Calculated properties

Si(111):H (one H per top Si atom) after exchange of 7.8 H per nm² for F, one impact of a neutral 50 eV Ar atom, incident along the normal, aimed at a point 0.1 Å from the highest Si atom, on a line that passes 0.10 Å from F 1.6 Å above the top and 0.10 Å from Si at the top, slab at 0 K by r²SCAN molecular dynamics (remark: the slab is thin for this impact; one trajectory, not a mean) -> final kinetic energy of the remaining atoms after 529 fs 2.54 eV, ΔE_pot(t_end = 529 fs) 10.51 eV, cumulative energy removed by heat-bath damping at the end of the run (t = 529 fs) 36.06 eV
rearranged form of amorphous Si3N4 with F and NH, one impact of a neutral 50 eV Ar atom, incident at 30° from the normal, on a line that passes 0.63 Å from N 1.0 Å below the top and 1.27 Å from H 0.8 Å below the top, slab at 0 K by r²SCAN molecular dynamics (remark: the slab is thin for this impact; one trajectory, not a mean; a learned potential made the glass) -> final kinetic energy of the remaining atoms after 315 fs 7.63 eV, ΔE_pot(t_end = 315 fs) 18.18 eV, cumulative energy removed by heat-bath damping at the end of the run (t = 315 fs) 22.01 eV
single-layer WS2 nanosheet, one impact of a neutral 15 eV Ar atom, incident along the normal, aimed at a point 0.1 Å from the highest atom, which is S, on a line that passes 0.10 Å from S at the top and 1.73 Å from W 1.6 Å below the top, slab at 0 K by r²SCAN molecular dynamics (remark: one trajectory, not a mean) -> final kinetic energy of the remaining atoms after 406 fs 5.42 eV, ΔE_pot(t_end = 406 fs) 3.90 eV, cumulative energy removed by heat-bath damping at the end of the run (t = 406 fs) 1.09 eV
fluorinated m-HfO2(-111) (18.3 F nm⁻²) after 4.6 nm⁻² O → 2 F exchanges, one impact of a neutral 25 eV Ar atom, incident along the normal, aimed at a point 0.1 Å from the highest Hf atom, on a line that passes 1.35 Å from F 1.2 Å above the top and 1.67 Å from F 1.0 Å above the top, slab at 0 K by r²SCAN molecular dynamics (remark: the total energy wasn't well conserved; one trajectory, not a mean) -> final kinetic energy of the remaining atoms after 429 fs 5.83 eV, ΔE_pot(t_end = 429 fs) 7.45 eV, cumulative energy removed by heat-bath damping at the end of the run (t = 429 fs) 5.06 eV